Computed values

crystal, symmetry, system, method, remark, result
Pd, No. 225, "N bound to a monovacancy, vacancies in equilibrium, under 1 bar each of NH3 and H2, if no compound forms", DFT (r2SCAN), "not checked against measurements; run without spin, though r2SCAN would give the crystal moments", log10 of the nitrogen solubility (atoms per host atom) at 100 °C -35.8; log10 of the nitrogen solubility (atoms per host atom) at 400 °C -18.9; log10 of the nitrogen solubility (atoms per host atom) at 800 °C -10.9
V_O + 2 H near the a-Al2O3/a-InGa3Zn2O8 interface, -, 1.1 Å into the amorphous InGa3Zn2O8 from interface 1, HISS, one site in one model; not checked against measurements, "binding energy of 2 H relative to free atoms (positive = bound), in charge state 0 before and after 5.41 eV"
"otherwise clean Si(001)-2×1, with one Ge atom in the nearest like top site that isn't bonded to the site", -, "reaction SiH2Cl* → SiH2* + Cl* (decomposition of an adsorbed fragment; the group's Cl moves to a surface Si atom that is three or more bonds from its site, and its Si atom bonds to a surface Si atom that is two bonds from its site) at the two atoms of one dimer (Si-SiH2Cl and Si-Cl), 2.36 nm² cell", r2SCAN+rVV10, this method missed its lab check on barriers; the path was followed in a higher electronic state, forward activation energy 0.74 eV; reverse activation energy 1.46 eV
vertical stack of monolayer MoS2 (top) and polar monolayer CuBiP2S6 (bottom), -, "2×2 on 1×1 cells, the polar layer strained to fit, the polar layer's dipole towards MoS2, which lies on its side with the Cu", rev-vdW-DF2, not checked against measurements, "energy of the highest MoS2 valence state with respect to the vacuum underneath the polar layer -6.257 eV; conduction band discontinuity, Ec(MoS2) − Ec(polar layer) -0.266 eV; lowest conduction-band energy of MoS2 referred to the vacuum on the polar-layer side of the heterostructure -4.595 eV"
"C2H4 on an unpassivated Si(100) wafer surface, p(2×2) with buckled dimers", -, "coverage 0.85 per nm², intact", ωB97M-V//r2SCAN+rVV10, the same calculation in r2SCAN+rVV10 missed its lab check, "energy of adsorption, negative when adsorption is favorable -2.39 eV"
OH-terminated amorphous Al2O3 (7.2 OH nm⁻²), -, "reaction AlMe3 → AlMe2* + Me* (AlMe3 = trimethylaluminium) at a full inhibitor layer of aniline (bound by aniline + OH* → C6H6N* + H2O; 4.5 per nm²), less one molecule per cell,, 1.11 nm² cell, gas at 10 Pa", transition-state theory on ωB97M-V//r2SCAN+rVV10, not checked against measurements; one patch of a glass that a learned potential made; the slab has a lower form; with estimated vibrations, log10 of the rate constant from the adsorbed state in s⁻¹ at 250 °C 4.6
interstitial H in amorphous In-Si oxide (In:Si = 5:1), -, "charge -1, with H bonded to In at 1.77 Å, and 2.62 Å from the nearest O", DFT (r2SCAN), a learned potential made the glass; this method's wavenumbers just missed their lab check, highest harmonic wavenumber of H 1613 cm^-1; net atomic charge of H from Bader analysis -0.42 e
amorphous InZnO_x (In/Zn = 5/1), -, "In atom (neighbours O at 2.09, 2.11, 2.13, 2.13 and 2.16 Å; nearest metal In at 3.28 Å; 4.83 Å from the defect) at an O vacancy (charge +1; the missing O was bonded to 1 In and 2 Zn; nearest metals In at 1.7 Å, Zn at 2.1 Å, Zn at 2.7 Å, In at 3.6 Å and In at 3.6 Å)", LAK on r2SCAN geometries, a learned potential made the glass; this form is never the stable one in HSE06, s contribution to the local spin moment in the PAW sphere 0.003 electrons; on-site p spin magnetisation within the PAW radius 0.003 electrons; d-projected spin population within the atomic PAW sphere 0.002 electrons
gas-phase reaction PtCl2(CO)2 + N2H4 → Pt(NH2NH)Cl(CO)2 + HCl, -, -, PW6B95-D3(BJ)//ωB97X-D3(BJ), the same calculation in ωB97M-V missed its lab check on transition metals' reaction enthalpies, heat of reaction ΔH at 298 K 56.5 kJ mol⁻¹
CH2CH2I adsorbed on W(110), -, -, RPBE//rev-vdW-DF2, "the same calculation in rev-vdW-DF2 missed its lab check; some starts fell apart, so it may be short-lived", "energy of formation from CH4(g), HI(g) and H2(g) 1.41 eV"
gas-phase ion-pair formation e⁻ + ZnEt(NiPr2) → Zn(NiPr2)⁻ + C2H5⁺ + e⁻, -, -, PBE0-D3(BJ)//ωB97X-D3(BJ), not checked against measurements, thermodynamic threshold (T = 0 K) 9.84 eV
Hf-substituted perovskite SrTiO3 (1 Hf on Ti sites per 4 formula units), -, "stress-free, space group P1, pseudocubic axes a ≤ b ≤ c", r2SCAN+rVV10, "this method missed its lab check; the cell is polar, so this may be a frozen ferroelectric's response; its symmetry isn't settled; omits the quantum motion that keeps real SrTiO3 non-polar", frequency of the a-polarised soft phonon 68 cm^-1; wavenumber of the soft transverse optical phonon polarised along b 68 cm^-1; soft-mode frequency ωs in the c direction 168 cm^-1; proportion of the ionic dielectric response along a arising from the soft phonon 0.45; Δε_soft/ε_ion along b 0.46; relative contribution of the soft mode to the lattice dielectric constant along c 0.21
GeBrI → GeBr + I (gas phase), -, -, ωB97M-V//ωB97X-D3(BJ), not checked against measurements, D_0 2.61 eV
reaction Ru(cymene)(chd)* + O* → Ru(cyclo[C(C(CH3)2)CHCHC(CH3)CHCH])(chd)* + OH* on Ru(0001), -, "chd: 1,3-cyclohexadiene, cymene: p-cymene", RPBE//rev-vdW-DF2, -, Ea relative to separately adsorbed reactants 1.62 eV
reduced-density amorphous InGaZnO4 (ρ = 5.53 g cm⁻³), -, "O atom (neighbours Ga at 1.81 Å (which has 4 O), Zn at 1.99 Å (4 O), In at 2.06 Å (4 O); 1.8 Å from the defect) at an O vacancy (charge +2; the missing O was bonded to 3 In and 1 Ga; nearest metals Ga at 2.1 Å, In at 2.4 Å, In at 2.4 Å, In at 2.6 Å and In at 3.1 Å)", LAK ΔSCF on r2SCAN geometries, "not checked against measurements; a learned potential made the glass; without the cell's charged background, about 0.2 eV higher per unit of positive charge", O 1s core-level binding energy shift relative to the O average in the defect-free film 0.90 eV
non-crystalline In–Ga–Zn oxide with [In]:[Ga]:[Zn] = 1:1:4, -, "Zn atom (with a share of the trapped electrons; neighbours O at 1.91, 2.01 and 2.04 Å; nearest metal Ga at 2.50 Å; 3.28 Å from the defect) at interstitial H (charge -1; as a hydroxyl; nearest metals Zn at 2.5 Å, Zn at 2.5 Å, Zn at 2.5 Å, Zn at 2.6 Å and Zn at 3.1 Å)", DFT (r2SCAN), "not checked against measurements; a learned potential made the glass; metals trap two of the electrons, and in HSE06 such forms are almost never as stable as charge +1; without the cell's charged background, about 0.2 eV higher per unit of positive charge; with the core hole its sign may differ", initial-state Zn 1s core-level binding energy shift relative to the Zn average in the defect-free film 0.58 eV; initial-state Zn 1s core-level binding energy shift relative to the same atom in the defect-free structure 0.67 eV
fluorinated β-Ga2O3(010) with 11.6×10¹⁴ F/cm², -, "reaction Ga* + 3 F* + 2 H2(g) → Ga vacancy + GaH2F(g) + 2 HF(g) at a top Ga atom (originally bonded to 3 F and 2 O), 1.37 nm² cell", r2SCAN+rVV10, "this method missed its lab check on which materials etch; the surface is metastable, as it has a lower form", ΔE_rxn per atom removed (overall reaction) 6.02 eV
"ZrO2 in the antipolar Pbca structure, dual-substituted on the cation sublattice with 6.25% Ga and 6.25% Nb", -, "stress-free, one quasi-random Zr28Ga2Nb2O64 cell", DFT (PBEsol), not checked against measurements, relative energy (polar Pca2_1 phase = 0) 5.3 meV per formula unit
non-crystalline In–Ga–Zn oxide with [In]:[Ga]:[Zn] = 2:3:1, -, "O atom (bonded to 3 In; 3.29 Å from the defect) at an O vacancy (charge +2; the missing O was bonded to 2 In, 1 Ga and 1 Zn; nearest metals Ga at 1.7 Å, Zn at 2.1 Å, In at 2.4 Å, In at 2.5 Å and In at 3.5 Å)", HSE06 on r2SCAN geometries, such values missed their lab check; a learned potential made the glass; includes a lasting rearrangement of the glass, C_Q(¹⁷O) -4.82 MHz
"bare Ge(100), with buckled dimers (p(2×2))", -, "surface Ge atom (bonded to 3 Ge, and to F of the adsorbate; 0.6 Å below the adsorbate-free surface's top heavy atom) beside reacted XeF2 (split into Xe (with no bond to the surface) and 2 × F (on Ge)), coverage 0.78 per nm²", HSE06 ΔSCF on r2SCAN+rVV10 geometries, "its lab check passed, but had no case like this; a 3p hole stands in for the 3d one; other products may be lower", Ge 3d5/2 XPS binding energy referred to the vacuum level of the surface before adsorption and calibrated to a single measured peak 34.59 eV; Ge 3d5/2 core-level shift with respect to the substrate line 0.77 eV
non-crystalline HfO2 layer over a non-crystalline InGaZnO4 underlayer, -, Zn atom (bonded to 4 O at 1.89 to 2.14 Å; 2.4 Å from the defect's centre; 6.8 Å into the amorphous InGaZnO4 from the interface) at an O vacancy (charge +2; 6.5 Å into the amorphous InGaZnO4 from the interface) in a stack, HSE06 ΔSCF, atoms' shifts narrowly missed their lab check; one small model of the interface, Zn 2p BE shift vs. the same atom without the defect 1.02 eV
hydroxylated m-HfO2(001) at a bridging OH coverage of 7.6 nm⁻², -, surface O atom (bonded to 2 Hf; accepting an H bond from O; 0.3 Å below the surface's top heavy atom; one of 4 alike), PBEsol ΔSCF on r2SCAN+rVV10 geometries, "its lab check passed, but had no case like this", vacuum-referenced O 1s core-level binding energy calibrated against one experimental peak 534.83 eV; O 1s core-level shift with respect to the substrate line -0.58 eV
missing oxygen atom in amorphous In-Ga oxide with an In-to-Ga atomic ratio of 3:1, -, mean over samples, HSE06 + transition-state theory with r2SCAN prefactors, a learned potential made the glass; not checked against measurements, "defect diffusivity at 100 °C in charge state +2, as log10(D in cm²/s) -20.5; defect diffusivity at 200 °C in charge state +2, as log10(D in cm²/s) -16.5; defect diffusivity at 300 °C in charge state +2, as log10(D in cm²/s) -13.8; defect diffusivity at 400 °C in charge state +2, as log10(D in cm²/s) -12.0"
clean Co(0001), -, "surface Co atom (bonded to 9 Co, and to C of the adsorbate; 0.1 Å above the adsorbate-free surface's top heavy atom; one of 2 alike) beside reacted AlEt3 (split into C4H10Al (on Co) and C2H5 (on Co)), coverage 1.19 per nm²", PBEsol ΔSCF on r2SCAN+rVV10 geometries, "its lab check passed, but had no case like this; its calibration, in a metal, may not carry over; other products may be lower; about the mean of a spin-split line", Co 2p3/2 core-level binding energy relative to EF (calibrated against one experimental peak) 778.22 eV